DFT results

According to DFT (r2SCAN), Y₃Ru₂Ge₃ [Cmcm] has a partial DOS of Y 4d states at EF per eV and Y atom of 0.41, a partial DOS of Ru 4d states at EF per eV and Ru atom of 0.51, a partial DOS of Ge 4s states at EF per eV and Ge atom of 0.019 and a partial DOS of Ge 4p states at EF per eV and Ge atom of 0.18.

At the DFT (r2SCAN) level, LaCo₆Sn₄ [P6̄m2] shows a partial DOS of La 5d states at EF per eV and La atom of 0.36, a partial DOS of La 4f states at EF per eV and La atom of 0.061, a partial DOS of Co 3d states at EF per eV and Co atom of 0.38, a partial DOS of Sn 5s states at EF per eV and Sn atom of 0.020 and a partial DOS of Sn 5p states at EF per eV and Sn atom of 0.21.

At the DFT (r2SCAN) level, Ta2Pd5Pt5 [C2/m] shows a partial DOS of Ta 5d states at EF per eV and Ta atom of 0.43, a partial DOS of Pd 4d states at EF per eV and Pd atom of 0.34 and a partial DOS of Pt 5d states at EF per eV and Pt atom of 0.38.

According to DFT (r2SCAN), CrRhIr₆ [P4/mmm] has a partial DOS of Cr 3d states at EF per eV and Cr atom of 0.61, a partial DOS of Rh 4d states at EF per eV and Rh atom of 1.02 and a partial DOS of Ir 5d states at EF per eV and Ir atom of 0.73.

According to DFT (r2SCAN), Y₂Au₃Al₄Si [P4̄m2] has a partial DOS of Y 4d states at EF per eV and Y atom of 0.63, a partial DOS of Au 5d states at EF per eV and Au atom of 0.074, a partial DOS of Al 3p states at EF per eV and Al atom of 0.25 and a partial DOS of Si 3p states at EF per eV and Si atom of 0.19.

At the DFT (r2SCAN) level, Zr₃MnCo₇Ir [R3m] shows a partial DOS of Zr 4d states at EF per eV and Zr atom of 0.63, a partial DOS of Mn 3d states at EF per eV and Mn atom of 0.23, a partial DOS of Co 3d states at EF per eV and Co atom of 0.84 and a partial DOS of Ir 5d states at EF per eV and Ir atom of 0.38.

At the r2SCAN+rVV10 level, Ba2InGa2Sb4 [C2/m] shows a partial DOS of Sb 5p states at EF per eV and Sb atom of 0.14.

At the DFT (r2SCAN) level, Pd₅InSe [P4/mmm] shows a partial DOS of Pd 4d states at EF per eV and Pd atom of 0.38, a partial DOS of In 5s states at EF per eV and In atom of 0.044, a partial DOS of In 5p states at EF per eV and In atom of 0.26 and a partial DOS of Se 4p states at EF per eV and Se atom of 0.58.

At the DFT (r2SCAN) level, Sr2ScPd4Sb3 [P-4m2] shows a partial DOS of Sr 4d states at EF per eV and Sr atom of 0.51, a partial DOS of Sc 3d states at EF per eV and Sc atom of 1.07, a partial DOS of Pd 4d states at EF per eV and Pd atom of 0.33, a partial DOS of Sb 5s states at EF per eV and Sb atom of 0.042 and a partial DOS of Sb 5p states at EF per eV and Sb atom of 0.58.

At the DFT (r2SCAN) level, MgZnGa14 [Cmmm] shows a partial DOS of Zn 3d states at EF per eV and Zn atom of 0.011, a partial DOS of Ga 4s states at EF per eV and Ga atom of 0.12 and a partial DOS of Ga 4p states at EF per eV and Ga atom of 0.26.

At the DFT (r2SCAN) level, ZrMnAl [Imma] shows a partial DOS of Zr 4d states at EF per eV and Zr atom of 0.75, a partial DOS of Mn 3d states at EF per eV and Mn atom of 0.81 and a partial DOS of Al 3p states at EF per eV and Al atom of 0.21.

According to DFT (r2SCAN), BaSr₂Ca₄ [P3m1] has a partial DOS of Ba 5d states at EF per eV and Ba atom of 0.81, a partial DOS of Sr 4d states at EF per eV and Sr atom of 0.53 and a partial DOS of Ca 3d states at EF per eV and Ca atom of 0.38.

According to DFT (r2SCAN), La₂Mg₃Pt₂Al [Cm] has a partial DOS of La 5d states at EF per eV and La atom of 0.84, a partial DOS of La 4f states at EF per eV and La atom of 0.090, a partial DOS of Pt 5d states at EF per eV and Pt atom of 0.13 and a partial DOS of Al 3p states at EF per eV and Al atom of 0.51.

According to DFT (r2SCAN), TiVCo [Amm2] has a partial DOS of Ti 3d states at EF per eV and Ti atom of 0.76, a partial DOS of V 3d states at EF per eV and V atom of 0.72 and a partial DOS of Co 3d states at EF per eV and Co atom of 0.64.

At the DFT (r2SCAN) level, La₄Pd₂Cu₅ [P2/m] shows a partial DOS of La 5d states at EF per eV and La atom of 1.02, a partial DOS of La 4f states at EF per eV and La atom of 0.099, a partial DOS of Pd 4d states at EF per eV and Pd atom of 0.13 and a partial DOS of Cu 3d states at EF per eV and Cu atom of 0.075.

According to DFT (r2SCAN), Ca₂PdGa₆ [P3̄m1] has a partial DOS of Ca 3d states at EF per eV and Ca atom of 0.37, a partial DOS of Pd 4d states at EF per eV and Pd atom of 0.29, a partial DOS of Ga 4s states at EF per eV and Ga atom of 0.076 and a partial DOS of Ga 4p states at EF per eV and Ga atom of 0.33.

At the DFT (r2SCAN) level, Sr₂TiRh₄As₃ [P4̄m2] shows a partial DOS of Sr 4d states at EF per eV and Sr atom of 0.32, a partial DOS of Ti 3d states at EF per eV and Ti atom of 1.32, a partial DOS of Rh 4d states at EF per eV and Rh atom of 0.43, a partial DOS of As 4s states at EF per eV and As atom of 0.030 and a partial DOS of As 4p states at EF per eV and As atom of 0.33.

At the DFT (r2SCAN) level, Ni₅Cu₂Ga [I4/mmm] shows a partial DOS of Ni 3d states at EF per eV and Ni atom of 0.63, a partial DOS of Cu 3d states at EF per eV and Cu atom of 0.18, a partial DOS of Ga 4s states at EF per eV and Ga atom of 0.088 and a partial DOS of Ga 4p states at EF per eV and Ga atom of 0.17.

According to DFT (r2SCAN), LaIrPtGe₂ [P4/nmm] has a partial DOS of La 5d states at EF per eV and La atom of 0.53, a partial DOS of La 4f states at EF per eV and La atom of 0.067, a partial DOS of Ir 5d states at EF per eV and Ir atom of 0.25, a partial DOS of Pt 5d states at EF per eV and Pt atom of 0.19, a partial DOS of Ge 4s states at EF per eV and Ge atom of 0.049 and a partial DOS of Ge 4p states at EF per eV and Ge atom of 0.24.

According to DFT (r2SCAN), Eu₂Pt₄AlSi₃ [P4̄m2] has a partial DOS of Eu 5d states at EF per eV and Eu atom of 0.49, a partial DOS of Eu 4f states at EF per eV and Eu atom of 1.61, a partial DOS of Pt 5d states at EF per eV and Pt atom of 0.32, a partial DOS of Al 3p states at EF per eV and Al atom of 0.45 and a partial DOS of Si 3p states at EF per eV and Si atom of 0.38.

According to DFT (r2SCAN), Ag₃Bi₄S₈ [C2/m] has a partial DOS of Ag 4d states at EF per eV and Ag atom of 0.33, a partial DOS of Bi 6s states at EF per eV and Bi atom of 0.032, a partial DOS of Bi 6p states at EF per eV and Bi atom of 0.054 and a partial DOS of S 3p states at EF per eV and S atom of 0.37.

At the DFT (r2SCAN) level, Mg₅Ir [C2/m] shows a partial DOS of Ir 5d states at EF per eV and Ir atom of 0.30.

At the DFT (r2SCAN) level, Sr₂MgGa₂ [C2/m] shows a partial DOS of Sr 4d states at EF per eV and Sr atom of 0.65, a partial DOS of Ga 4s states at EF per eV and Ga atom of 0.028 and a partial DOS of Ga 4p states at EF per eV and Ga atom of 0.99.

At the r2SCAN+rVV10 level, AuAsTe₄ [C2/m] shows a partial DOS of Au 5d states at EF per eV and Au atom of 0.18, a partial DOS of As 4s states at EF per eV and As atom of 0.075, a partial DOS of As 4p states at EF per eV and As atom of 0.22, a partial DOS of Te 5s states at EF per eV and Te atom of 0.023 and a partial DOS of Te 5p states at EF per eV and Te atom of 0.52.